Computed values

formula	symmetry	case	theory	result
alpha-GeS	-	2D form, 1L	rev-vdW-DF2	average distance from each atom to its closest neighbor 2.417 Å; thickness excluding van der Waals radii 2.601 Å; unit cell dimension a 3.660 Å; b lattice parameter 4.354 Å
beta-Ga2O3	C2/m	(100) surface, 12.1 Å film	DFT (PBE)	average distance from each atom to its closest neighbor 1.887 Å; film thickness (nucleus to nucleus) 10.18 Å; shortest interatomic distance 1.850 Å
Cu2CdSn(11-20) surface	P-6m2, no. 187	4.2 Å thick layer	DFT (PBE)	average distance from each atom to its closest neighbor 2.594 Å; film thickness (nucleus to nucleus) 2.061 Å; shortest interatomic distance 2.501 Å
Cr3NiSb4(10-10) surface	P-3m1, no. 164	10.3 Å thick layer	DFT (PBEsol)	average distance from each atom to its closest neighbor 2.620 Å; film thickness (nucleus to nucleus) 9.179 Å; shortest interatomic distance 2.516 Å
BaCd2Sb2	P-3m1	(10-11) surface, 11.0 Å film	DFT (PBEsol)	average distance from each atom to its closest neighbor 2.930 Å; film thickness (nucleus to nucleus) 7.956 Å; shortest interatomic distance 2.752 Å
Cu2ReBr6	R-3, no. 148	2D form, 2 ML	rev-vdW-DF2	average distance from each atom to its closest neighbor 2.391 Å; thickness excluding van der Waals radii 9.131 Å; average interlayer distance d 6.105 Å
NiAl5(001) surface	P2/m, no. 10	6.5 Å thick layer	DFT (r2SCAN)	average distance from each atom to its closest neighbor 2.647 Å; film thickness (nucleus to nucleus) 4.595 Å; shortest interatomic distance 2.589 Å
CoCu2(001) surface	I4/mmm, no. 139	22.5 Å thick layer	DFT (PBE)	average distance from each atom to its closest neighbor 2.497 Å; film thickness (nucleus to nucleus) 20.55 Å; shortest interatomic distance 2.497 Å
Ni2GeSi	P21/m	(001) surface, 11.3 Å film	DFT (PBEsol)	average distance from each atom to its closest neighbor 2.287 Å; film thickness (nucleus to nucleus) 10.21 Å; shortest interatomic distance 2.250 Å
CoCu	P-3m1	(10-10) surface, 8.7 Å film	DFT (PBE)	average distance from each atom to its closest neighbor 2.454 Å; film thickness (nucleus to nucleus) 7.240 Å; shortest interatomic distance 2.385 Å
GaAl2P2As(11-20) surface	P3m1, no. 156	7.8 Å thick layer	DFT (PBEsol)	average distance from each atom to its closest neighbor 2.354 Å; film thickness (nucleus to nucleus) 6.587 Å; shortest interatomic distance 2.328 Å
Co5Ge2Si3(100) surface	C2/m, no. 12	17.9 Å thick layer	DFT (PBEsol)	average distance from each atom to its closest neighbor 2.313 Å; film thickness (nucleus to nucleus) 16.91 Å; shortest interatomic distance 2.179 Å